We ran r2SCAN on N at an O site in the (011) twin boundary of the monoclinic HfO2 polymorph (q = -1, areal solute density of 1 per 1.13 nm²) (remark: not checked against measurements; no finite-size charge correction; the two grains differ in potential) and found that its segregation energy from a substitutional site in bulk HfO2 (negative if bound) (most stable site) is -0.53 eV.